Simulation summary

one-shot HSE06 on r2SCAN+rVV10 orbitals and geometries run on unsupported (-111) nanosheet comprising 6 cationic layers of m-HfO2 (P21/c), bare, doped with 2 Lu for Hf and 1 O vacancy per 44 Å² cell, dopants in the second cation layer (remark: the same calculation in r2SCAN+rVV10 missed its lab check; includes a move of the O vacancy to the surface) finished: segregation energy of lutetium relative to the middle of the film, negative if favourable = -0.464 eV per Lu